First-principles data

cubic ordered Ba0.5Sr0.5 [Pm-3m] | MS-PBEl | mean atomic volume: 63.3 Å^3/atom
zinc-blende indium(III) antimonide [F-43m], +2.4% uniaxial strain along [001], other dimensions held | WC | strain energy Es: 3.174 meV per atom | uniaxial stress (tension positive): 1.424 GPa
orthorhombic BaSrBeAs2 [Cmc2_1] | PET-OMAD-S (machine-learned potential) | mean atomic volume: 28.1 Å^3/atom
orthorhombic IrAgIn2 [Pmmm] | DFT-HSE06 | DOS within ~0.2 eV of EF: 0.283 states/eV per atom | mean magnitude of the group velocity on the Fermi surface: 9.117 10⁵ m/s
orthorhombic Sc2Se2Te [Immm] | HSE12s | calculated energy band gap: 1.22 eV
B2CSe [I-42d], on the lattice of B2CS | HLE16 | calculated energy band gap: 1.34 eV
cubic Sc4Fe3Ru [Im-3m] | DFT-PBEsol | mean atomic volume: 15.1 Å^3/atom
monoclinic Al2NP [Cm], -3% uniaxial strain along [100], other dimensions held | DFT-r2SCAN | calculated Eg^dir: 0.588 eV
CaF2 [Fm-3m], +1% uniaxial strain along [110] | DFT-r2SCAN | volumetric mass density: 3.210 g/cm^3 | average distance from each atom to its closest neighbor: 2.350 Å | min. Ca–1NN distance: 2.350 Å | longest center-to-vertex distance in the Ca coordination polyhedron: 2.367 Å | mean transverse normal strain: -0.302 %; vs experimental value: unstrained CaF2 (cubic, Fm-3m): density = 3.18 g/cm³ (293 K)
CaMg4Ge3 [P4/mmm] | DFT-r2SCAN | stiffness matrix element C33: 118.7 GPa | stiffness matrix element C44: 30.66 GPa | Poisson's ratio (Voigt–Reuss–Hill average): 0.236 | polycrystalline P-wave velocity: 5.522 km s⁻¹ | S-wave velocity of the polycrystalline material: 3.245 km s⁻¹ | elastic Debye temperature θD: 383.2 K
tetragonal ordered Mg0.4Zn0.6O [I-4m2] | DFT-PBEsol | stiffness matrix element C13: 122.3 GPa | stiffness matrix element C33: 157.2 GPa | stiffness matrix element C44: 67.97 GPa | Poisson's ratio (Voigt–Reuss–Hill average): 0.361 | polycrystalline P-wave velocity: 6.482 km s⁻¹ | S-wave velocity of the polycrystalline material: 3.025 km s⁻¹
orthorhombic WIr2Rh [Cmcm] | DFT-r2SCAN | mean atomic volume: 14.3 Å^3/atom
monoclinic Sr5CaO6 [C2/m] | DFT-r2SCAN (remark: without LO-TO splitting) | highest Γ-point phonon frequency: 443 cm⁻¹
rhombohedral ordered Zr0.25Ti0.75S2 [R-3m] | HISS | calculated Eg^dir: 0.769 eV
cubic Cu7Sn [Fm-3m] | r2SCAN+SOC | DOS within ~0.2 eV of EF: 0.284 states/eV per atom
BaSr3Mg4 [Im-3m] | PET-OMAD-S (machine-learned potential) | ΔHf: -0.05 eV per atom
rhombohedral BiAsSeTe2 [R-3m], on the lattice of BiSbSeTe2 | DFT-HSE06 | calculated energy band gap: 0.53 eV
monoclinic Ba2SnGeO6 [P2_1] | DFT-r2SCAN | calculated energy band gap: 3.31 eV
W2Al2SO7 [Imm2] | DFT-r2SCAN | calculated energy band gap: 0.00 eV
AcCuSeO6 [P312] | AM05+U | net spin moment: 0.22 μ_B/atom
rhombohedral BaCu2Al [R-3m] | HSEsol | calculated energy band gap: 0.00 eV
orthorhombic Ag2ZnSnS2Se2 [Fmm2] | DFT-r2SCAN (remark: without LO-TO splitting) | highest Γ-point phonon frequency: 317 cm⁻¹
tetragonal MgYZn2Pb [I-4m2] | PET-OMat-S (machine-learned potential) | mean atomic volume: 22.2 Å^3/atom
tetragonal Fe2PtPd [P4/mmm], +2.4% biaxial strain in the (001) plane | DFT-HSE06 | mean atomic volume: 14.5 Å^3/atom
trigonal CdZn5S4Se2 [P3m1] | DFT-HSE06 | calculated energy band gap: 2.50 eV
tetragonal Pd3PtSi2 [I-42d] | MACE-MPA-0 (machine-learned potential) (remark: doubtful) | ΔH_mix relative to Pt2Si (I4/mmm) and Pd2Si (I4/mmm): -10.90 meV per atom
tetragonal Sr3AsClBr2 [P4/mmm] | DFT (LDA) | mean atomic volume: 31.8 Å^3/atom
hexagonal MnGa2 [P6/mmm] | rSCAN | DOS within ~0.4 eV of EF: 0.430 states/eV per atom | maximum site-projected spin moment: 3.892 Bohr magnetons
monoclinic PBiO5 [C2/c] | DFT-r2SCAN | mean atomic volume: 13.7 Å^3/atom
BaVO2H [P4/mmm] | DFT-HSE06 | mean atomic volume: 12.5 Å^3/atom
tetragonal AgIr2Cu [P4/mmm] | DFT-PBEsol | mean atomic volume: 14.1 Å^3/atom
CuTiGe [I4/mmm] | PBEsol+SOC (remark: doubtful: it includes the strain energy of another functional's geometry) | ΔHf: -0.51 eV per atom